First-principles data

Calculations on substitutional Ce on the Ti site in 1T-TiS<sub>2</sub> (P-3m1) (site fraction 1/9) with sX-LDA yield a calculated maximum gap around the Fermi energy of 0.787 eV and a calculated energy separation between the highest filled and lowest empty states of 0.787 eV. Experimentally, undoped TiS2 (1T, P-3m1) has a band gap of 0.17 eV.

With HSE, we obtain for a neutral missing O atom (site 4 of 4) in hexagonal Sn<sub>6</sub>GeO<sub>8</sub> (P6<sub>3</sub>mc) (30-atom supercell) an average outward relaxation of the first-neighbor shell around the defect of -0.186 Å and a maximum host-atom displacement of 0.186 Å.